Computed values

Calculations on Al₃Zn₃Ta₂ in Pmmm, no. 47 (lattice fixed to that of Hf₂Zn₃Al₃) with AM05 yield a density of states within about 0.2 eV of the Fermi level of 0.366 states/eV per atom. With r2SCAN, we obtain for Sr4Zr3TiO12 in P4/mmm (at 2 GPa) an electron effective mass of 0.76 m_e. Calculations on Hf5Pt3 in P-4m2 (on the lattice of Ti5Pt3) with r2SCAN yield a density of states within about 0.2 eV of the Fermi level of 0.504 states/eV per atom. Calculations on Al5PSb4 in R3m (+0.5% biaxial strain in the (0001) plane) with PBEsol (remark: doubtful: the gap is so narrow that the bands may be inverted) yield an electron effective mass of 0.13 m_e. With rVV10, we obtain for C2N2S in Cmce a hole mass (harmonic mean over directions) of 1.900 m_e. With PBEsol, we obtain for Ge6SnSSe6 in R3m (remark: doubtful: it relaxed to a cell whose proportions differ from the given one's by over 8%) a formation energy of -0.27 eV/atom. Calculations on Cd₂SnPb₃Se₆ in P3̄m1, no. 164 with r2SCAN (remark: doubtful) yield a computed smallest direct gap of 0.605 eV. With PET-OMat-S+D3(BJ) (machine-learned potential), we obtain for CdN₄H₈Cl₂ in C2/m, no. 12 a lowest optical phonon at the zone centre (negative if imaginary) of 66.79 cm⁻¹.